Simulation summary

BeSnAsP (Cc); DFT-HSE06; computed smallest direct band-gap energy E_g,dir 1.52 eV